{"compound": "Ga vacancy near the interface of Al2O3 on GaN(0001)", "system": "0.8 Å deep in GaN from interface 1, the Ga-polar (0001) face of GaN in contact with Al₂O₃, coordinated by 3 N and 1 O", "method": "HSE", "remark": "one site in one model; a metastable level; the defect moves or rebonds away from this site; includes a wider rearrangement of the stack; not converged with the cell's size; this method missed its lab check; includes rebonding", "vertical transition level relative to the valence band maximum of GaN, q = +2 → +1 [eV]": 3.52, "ionic relaxation energy in charge state +1 after a vertical transition from charge state +2 [eV]": 1.57, "vertical transition level relative to the valence band maximum of GaN, q = +1 → +2 [eV]": 0.69, "ionic relaxation energy in charge state +2 after a vertical transition from charge state +1 [eV]": 1.26, "mass-weighted atomic displacement on charge capture or emission, ΔQ (+2/+1) [amu^½ Å]": 4.5}
{"compound": "an N vacancy near the interface of Si3N4 on the polar faces of GaN", "system": "1.2 Å into the amorphous Si3N4 from interface 1, the Ga face, (0001), of GaN against Si3N4, at a site bonded to 1 Ga + 2 Si", "method": "HSE", "remark": "one site in one model; the glass itself may hold the carrier; this method missed its lab check", "vertical transition level relative to the valence band maximum of GaN, q = +1 → 0 [eV]": 3.62, "ionic relaxation energy in charge state 0 after a vertical transition from charge state +1 [eV]": 0.91, "vertical transition level relative to the valence band maximum of GaN, q = 0 → +1 [eV]": 1.87, "ionic relaxation energy in charge state +1 after a vertical transition from charge state 0 [eV]": 0.85, "mass-weighted atomic displacement on charge capture or emission, ΔQ (+1/0) [amu^½ Å]": 2.5}
{"compound": "nitrogen vacancy near the interface of (11̄00)-oriented GaN with SiO₂", "system": "4.4 Å deep in GaN, measured from interface 2, 4-fold coordinated by Ga", "method": "HSE", "remark": "one site in one model; this method missed its lab check", "vertical transition level relative to the valence band maximum of GaN, q = 0 → -1 [eV]": 3.83, "ionic relaxation energy in charge state -1 after a vertical transition from charge state 0 [eV]": 0.70, "vertical transition level relative to the valence band maximum of GaN, q = -1 → 0 [eV]": 2.37, "ionic relaxation energy in charge state 0 after a vertical transition from charge state -1 [eV]": 0.76, "mass-weighted atomic displacement on charge capture or emission, ΔQ (0/-1) [amu^½ Å]": 3.1}
{"compound": "N vacancy near the interface of pseudomorphic Al₀.₂₅Ga₀.₇₅N on GaN(0001)", "system": "1.6 Å into the GaN from interface 1 (Ga-face (0001) GaN against Al₀.₂₅Ga₀.₇₅N), site bonded to 4 Ga", "method": "HSE", "remark": "one site in one model; this method missed its lab check", "vertical transition level relative to the valence band maximum of GaN, q = +1 → 0 [eV]": 3.73, "ionic relaxation energy in charge state 0 after a vertical transition from charge state +1 [eV]": 0.65, "vertical transition level relative to the valence band maximum of GaN, q = 0 → +1 [eV]": 2.26, "ionic relaxation energy in charge state +1 after a vertical transition from charge state 0 [eV]": 0.82, "mass-weighted atomic displacement on charge capture or emission, ΔQ (+1/0) [amu^½ Å]": 3.2}